DFT results

| formula | space group | case | method | remark | result |
|---|---|---|---|---|---|
| ordered Ta0.9375Nb0.0625 | Cmmm | substitutional Mo on the Ta site (site 2 of 7), 1 in 45 | optB88-vdW | doubtful: it includes the strain energy of another functional's geometry | substitutional energy -0.38 eV |
| CoIrIn4 | I422 | - | DFT (LDA) | - | density of electronic states g(E) within roughly 0.4 eV on either side of the Fermi level 0.757 states/eV per atom |
| IrCo3Si2 | Pmc21 | neutral Ir-on-Co antisite (next to 4 Si), 24-atom cell, from the pure elements | DFT (PBEsol) | - | formation energy E_f 0.36 eV |
| KFeCr2O8 | C2/m | neutral native Cr interstitial, 36-atom cell | DFT (r2SCAN) | not the ground state | calculated largest spacing between adjacent energy levels near the Fermi level 0.588 eV; calculated HOMO-LUMO gap 0.128 eV |
| CuAl5(101) slab | P4/mmm | 8.2 Å film | HISS | doubtful: it includes the strain energy of another functional's geometry | surface energy per unit area 1.16 J/m² |
| Ti2VMoC4 | R3m | substitutional Nb on the Ti site (site 1 of 2), 1 in 8 | HISS | doubtful: the cells may differ in a second way, such as a distortion that only some of them made, so their differences needn't come from the stated change | density of electronic states g(E) within roughly 0.4 eV on either side of the Fermi level 0.195 states/eV per atom |
| ZrVS4(010) slab | Pc | 12.0 Å film | BLYP | - | work function φ 4.87 eV |
| filled skutterudite Co4SnSb12 | - | neutral Sb-on-Co antisite, 34-atom cell, from the pure elements | DFT (PBEsol) | doubtful | formation energy E_f 3.28 eV |
| Sr2CdBi2 | Cmc21 | - | DFT (r2SCAN) | - | effective mass of electrons 0.05 m_e |
| B2 ruthenium monoaluminide | Pm-3m | substitutional Li on the Al site, 1 in 16 | DFT (r2SCAN) | - | length of lattice vector a 2.979 Å; ⟨d⟩ from the doped site to its 8 NNs 2.581 Å; change in cell volume per atom -0.339 % |
| BaPd2Bi3 | R-3m | neutral C interstitial, 24-atom cell, from the pure elements | DFT (LDA) | doubtful: it includes the strain energy of another functional's geometry | formation energy E_f 4.94 eV |
| FeCo2S4 | I41/amd | neutral S-site vacancy, 28-atom cell, from the pure elements | DFT (PBEsol) | doubtful: the cell isn't fully relaxed | formation energy E_f 3.22 eV |